Simulation summary

Calculations on the reaction Mo((CH3)3CN)2(N(CH3)2)* → Mo((CH3)3CN)2* + N(CH3)2* on Si-terminated hexagonal MoSi2(10-11) with harmonic transition-state theory on rev-vdW-DF2 (remark: this method missed its lab check on barriers) yield a lg(k_fwd/s⁻¹) at 200 °C of 9.9, a lg(k_fwd/s⁻¹) at 300 °C of 10.5, a lg(k_fwd/s⁻¹) at 400 °C of 10.9 and a log10 of the reverse rate constant in s⁻¹ at 300 °C, per site at unit coverages of 6.1. With r2SCAN, we obtain for an O atom (bonded to 2 In and 2 Ga; 3.05 Å from the defect) at an O vacancy holding two H (charge +2; as one H on metal and a hydroxyl; the missing O was bonded to 1 In and 2 Ga; nearest metals Ga at 2.0 Å, In at 2.0 Å, Ga at 2.5 Å, Zn at 3.5 Å and Ga at 3.5 Å) in amorphous oxide with a metal composition of In:Ga:Zn = 2:3:1 (remark: not checked against measurements; a learned potential made the glass; without the cell's charged background, about 0.2 eV higher per unit of positive charge; with the core hole its sign may differ) an initial-state O 1s core-level binding energy shift relative to the O average in the defect-free film of 0.43 eV and an initial-state O 1s core-level shift (CLS) from the same atom's binding energy in the pristine structure of 0.53 eV. Calculations on an O atom (bonded to 1 In and 3 Zn; 3.43 Å from the defect) at an O vacancy (charge 0; the missing O was bonded to 3 In and 1 Zn; nearest metals In at 2.0 Å, In at 2.0 Å, In at 2.7 Å, Zn at 2.7 Å and Zn at 2.9 Å) in In-Zn-O in the amorphous phase (In:Zn at. ratio 1:3) with HSE06 on r2SCAN geometries (remark: such values missed their lab check; a learned potential made the glass; it may ionize in a larger cell) yield a ¹⁷O C_Q of 4.17 MHz. Calculations on an O atom (bonded to 4 In; 3.13 Å from the defect) at an O vacancy holding two H (charge +2; as one H on metal and a hydroxyl; the missing O was bonded to 4 In; nearest metals In at 2.1 Å, In at 2.2 Å, In at 2.3 Å, In at 2.6 Å and In at 3.6 Å) in amorphous In-Ga oxide (In:Ga = 2:1) with r2SCAN (remark: not checked against measurements; a learned potential made the glass; without the cell's charged background, about 0.2 eV higher per unit of positive charge; with the core hole its sign may differ) yield an initial-state O 1s core-level binding energy shift relative to the O average in the defect-free film of 0.62 eV and an initial-state O 1s core-level shift (CLS) from the same atom's binding energy in the pristine structure of 0.11 eV.